Computed values

According to r2SCAN+U+rVV10, Cs2NiBr5 in I4mm, tetragonal has a local magnetic moment on Ni of 1.27 μ_B.

According to r2SCAN, Eu2OsH6 in Fm-3m, cubic has a local magnetic moment on Eu of 6.77 μ_B and a local magnetic moment on Os of -0.04 μ_B.

At the r2SCAN+U level, cerium scandium borate (CeSc3(BO3)4) in R32, rhombohedral shows a local magnetic moment on Ce of 0.96 μ_B.

According to r2SCAN, V2RuGa in F-43m, cubic has a local magnetic moment on Ru of 0.37 μ_B.

At the r2SCAN level, BaSrCa2Rh in P4/mmm, tetragonal shows a local magnetic moment on Sr of 0.07 μ_B and a local magnetic moment on Rh of 0.05 μ_B.

At the r2SCAN level, CeEuCo4Si4 in P4/mmm, tetragonal shows a local magnetic moment on Ce of 0.68 μ_B, a local magnetic moment on Eu of 6.65 μ_B and a local magnetic moment on Co of -0.62 μ_B.

According to r2SCAN, SrMgAl in Imm2 has a local magnetic moment on Mg of 0.03 μ_B.

At the r2SCAN level, Sc4CoCu2Al in R-3m, rhombohedral shows a local magnetic moment on Co of 1.21 μ_B and a local magnetic moment on Cu of -0.03 μ_B.

At the r2SCAN+U level, Na3Ag3NiF8 in R-3m, rhombohedral shows a local magnetic moment on Ni of 1.74 μ_B.

According to r2SCAN+U, CsV4Se8O24Cl in I4, tetragonal has a local magnetic moment on V of 0.72 μ_B.

According to r2SCAN, BaSr8Ca3 in P-31m, trigonal has a local magnetic moment on Ba of 0.15 μ_B.

At the r2SCAN level, RbRhNp2S4 in Cmcm, orthorhombic shows a local magnetic moment on Rh of -0.36 μ_B and a local magnetic moment on Np of 3.41 μ_B.

According to r2SCAN+U, CaFePuO6 in P-31c, trigonal has a local magnetic moment on Fe of 3.96 μ_B and a local magnetic moment on Pu of 1.29 μ_B.

According to r2SCAN+rVV10, PaHI2 in R3m, rhombohedral has a local magnetic moment on Pa of 1.19 μ_B.

At the r2SCAN level, V2Mn2Co2GeSi in P-4m2, tetragonal shows a local magnetic moment on Mn of -0.82 μ_B and a local magnetic moment on Co of 1.14 μ_B.

According to r2SCAN+U, Na4ZnMnO6 in C2, monoclinic has a local magnetic moment on Zn of 0.20 μ_B and a local magnetic moment on Mn of 2.56 μ_B.

According to r2SCAN, Fe6GeSi in P4/mmm has a local magnetic moment on Ge of -0.13 μ_B and a local magnetic moment on Si of -0.16 μ_B.

According to r2SCAN, Y2Ni2Pt5Al in P4/mbm, tetragonal has a local magnetic moment on Ni of 0.23 μ_B.

According to r2SCAN, fcc scandium has a local magnetic moment on Sc of 0.64 μ_B.

According to r2SCAN, Y6IrSi2 in P-62m has a local magnetic moment on Si of -0.06 μ_B.

According to r2SCAN+U, NbW3(PO4)6 in P1, triclinic has a local magnetic moment on Nb of 0.03 μ_B.

According to r2SCAN, Co5Si in P4/mmm has a local magnetic moment on Si of -0.04 μ_B.

According to r2SCAN, Mn3ZnC2 in P6_3/mmc, hexagonal has a local magnetic moment on Zn of -0.10 μ_B and a local magnetic moment on C of -0.22 μ_B.

According to r2SCAN, ScZrCuZn in F-43m has a local magnetic moment on Sc of 0.25 μ_B, a local magnetic moment on Zr of 0.35 μ_B and a local magnetic moment on Cu of 0.08 μ_B.